DFT results

Formula  Symmetry  Case  Functional  Remark  Electron effective mass [m0]
Ba2PbAs2O8  P1, no. 1  -  GGA-PBE  -  0.39
Zn6Se3TeS2  P2, no. 3  -  PBE+rVV10L+U  -  0.10
rhombohedral SbI3  R-3  -  DFT-LDA  doubtful  0.45
gamma-InSe  R3m  sheet, 1 layer  DFT-LDA  -  0.16
InSc2GaO6  R3  -  GGA-PBE  -  0.44
ZrTiSi2O8  Pm  -  DFT-LDA  doubtful  2.46
AlInGa6P4As4  P1, no. 1  -  r²SCAN  doubtful  0.11
AlCl3  C2/m, no. 12  2D sheet, 1 layer  PBE+D3(BJ)  -  1.42